Computed values

Calculations on Ba4La2HfTi5H6O12 (space group P-3m1, No. 164) with r²SCAN yield a volumetric mass density of 6.03 g/cm3, a decomposition energy (negative if stable) of 71 meV per atom, a cohesion energy of 5.62 eV/atom and an electronic DOS g(EF) of 0.13 per eV per atom. Calculations on Co2NbMoS6 (space group P3m1, No. 156) with r²SCAN+rVV10 yield a volumetric mass density of 4.86 g/cm3, a decomposition energy (negative if stable) of 92 meV per atom and a cohesion energy of 4.93 eV/atom. Calculations on YFe3Co2 (space group P6/mmm) with r²SCAN+rVV10 yield a volumetric mass density of 7.22 g/cm3, a decomposition energy (negative if stable) of 78 meV per atom, a cohesion energy of 4.93 eV/atom and an electronic DOS g(EF) of 0.56 per eV per atom. Calculations on HgBeSe2 (space group I-42d) with r²SCAN+rVV10 yield a volumetric mass density of 6.92 g/cm3, a decomposition energy (negative if stable) of 31 meV per atom and a cohesion energy of 3.08 eV/atom. Experiment gives VO2 (P21/c) a density of 4.65 g/cm³. With r²SCAN+U, we obtain for VO2 (space group Pbca) a volumetric mass density of 4.47 g/cm3. With r²SCAN, we obtain for YIn4N5 (space group P63mc, No. 186) a volumetric mass density of 6.60 g/cm3, a decomposition energy (negative if stable) of 57 meV per atom and a cohesion energy of 4.18 eV/atom. With r²SCAN+U, we obtain for Y2VMoO6 (space group R3, No. 146) a volumetric mass density of 5.65 g/cm3 and a decomposition energy (negative if stable) of 54 meV per atom. With r²SCAN+rVV10, we obtain for Zn3SnSe5 (space group C2221) a volumetric mass density of 5.33 g/cm3, a decomposition energy (negative if stable) of 21 meV per atom and a cohesion energy of 3.13 eV/atom. With r²SCAN, we obtain for Co2Ru5 (space group P-6, No. 174) a volumetric mass density of 11.61 g/cm3, a decomposition energy (negative if stable) of 135 meV per atom, a cohesion energy of 5.71 eV/atom and an electronic DOS g(EF) of 0.96 per eV per atom. Calculations on Mn2CoGe2 (space group Pnma) with r²SCAN yield a volumetric mass density of 7.31 g/cm3, a decomposition energy (negative if stable) of 31 meV per atom, a cohesion energy of 3.96 eV/atom and an electronic DOS g(EF) of 0.46 per eV per atom. With r²SCAN+rVV10, we obtain for LaCr2As3 (space group P63/mmc) a volumetric mass density of 6.43 g/cm3, a cohesion energy of 4.29 eV/atom and an electronic DOS g(EF) of 0.121 per eV per atom. With r²SCAN, we obtain for Ca2CuSe3 (space group C2/m, No. 12) a volumetric mass density of 4.38 g/cm3, a decomposition energy (negative if stable) of 126 meV per atom and a cohesion energy of 4.10 eV/atom. With r²SCAN, we obtain for CaSc2Si2 (space group Pnma, No. 62) (spin-paired calculation) a volumetric mass density of 2.72 g/cm3, a cohesion energy of 4.44 eV/atom and an electronic DOS g(EF) of 0.401 per eV per atom. Calculations on Y3CuAs2O2 (space group R3m) with r²SCAN+rVV10 yield a volumetric mass density of 5.88 g/cm3, a cohesion energy of 5.94 eV/atom and an electronic DOS g(EF) of 0.041 per eV per atom. Measurements on V3O5 (P2/c) find a density of 4.73 g/cm³. Calculations on low-temperature V3O5 with r²SCAN+U yield a volumetric mass density of 4.69 g/cm3 and a decomposition energy (negative if stable) of -12 meV per atom. Calculations on Co2Fe6VO8(PO4)3 (space group Pm) with r²SCAN+U yield a volumetric mass density of 4.19 g/cm3 and a decomposition energy (negative if stable) of 14 meV per atom. With r²SCAN, we obtain for LaGaAl (space group P6/mmm, No. 191) a volumetric mass density of 5.25 g/cm3, a decomposition energy (negative if stable) of 34 meV per atom, a cohesion energy of 4.12 eV/atom and an electronic DOS g(EF) of 0.49 per eV per atom. Calculations on ScAgGa (space group P63/mmc) with r²SCAN+rVV10 yield a volumetric mass density of 6.79 g/cm3, a cohesion energy of 3.92 eV/atom and an electronic DOS g(EF) of 0.573 per eV per atom. Calculations on Bi14Fe12O39 (space group C2) with r²SCAN+rVV10 yield a volumetric mass density of 7.54 g/cm3, a decomposition energy (negative if stable) of 91 meV per atom and a cohesion energy of 4.60 eV/atom. With GGA-PBEsol, we obtain for La2NbAg (space group P4/nmm, No. 129) a volumetric mass density of 7.65 g/cm3 and an electronic DOS g(EF) of 1.16 per eV per atom. Calculations on CuCd4O5 (space group P21/c) with r²SCAN+U yield a volumetric mass density of 7.96 g/cm3 and a decomposition energy (negative if stable) of 56 meV per atom. Calculations on BiSb2Se5 (space group P21/m, No. 11) with r²SCAN+rVV10 yield a volumetric mass density of 6.28 g/cm3, a decomposition energy (negative if stable) of 22 meV per atom and a cohesion energy of 3.00 eV/atom. With r²SCAN, we obtain for Pd6Cu7 (space group P63/mmc, No. 194) a volumetric mass density of 10.58 g/cm3, a decomposition energy (negative if stable) of 29 meV per atom, a cohesion energy of 4.08 eV/atom and an electronic DOS g(EF) of 0.33 per eV per atom. With r²SCAN, we obtain for La2Sc3Ni5 (space group P4/nmm) a volumetric mass density of 6.34 g/cm3, a decomposition energy (negative if stable) of 95 meV per atom, a cohesion energy of 4.62 eV/atom and an electronic DOS g(EF) of 0.87 per eV per atom. Calculations on CsNiO2 (space group I-42d, No. 122) with r²SCAN yield a volumetric mass density of 5.30 g/cm3, a decomposition energy (negative if stable) of 95 meV per atom and a cohesion energy of 3.99 eV/atom. With r²SCAN, we obtain for SrTiF6 (space group P42/mcm, No. 132) a volumetric mass density of 3.70 g/cm3, a decomposition energy (negative if stable) of -72 meV per atom and a cohesion energy of 5.39 eV/atom. Calculations on LiCaFeN2 (space group P21/c, No. 14) with r²SCAN yield a volumetric mass density of 3.79 g/cm3 and a cohesion energy of 4.33 eV/atom. Calculations on ScSiF7 (space group Imma, No. 74) with r²SCAN+U+rVV10 yield a volumetric mass density of 2.93 g/cm3. Calculations on NbNF2 (space group P21/c, No. 14) with r²SCAN+rVV10 yield a volumetric mass density of 4.35 g/cm3, a decomposition energy (negative if stable) of 39 meV per atom and a cohesion energy of 5.77 eV/atom. With r²SCAN+rVV10, we obtain for Ca5Bi6NiO12Cl6 (space group Amm2) (no spin) a volumetric mass density of 5.91 g/cm3 and a cohesion energy of 4.55 eV/atom. With r²SCAN+rVV10, we obtain for CuMgHgAlSe4 (space group I-4, No. 82) a volumetric mass density of 5.41 g/cm3 and a cohesion energy of 3.44 eV/atom. With HSEsol, we obtain for K3SmSb2 (space group Ibam, No. 72) a volumetric mass density of 3.38 g/cm3 and a decomposition energy (negative if stable) of 54 meV per atom.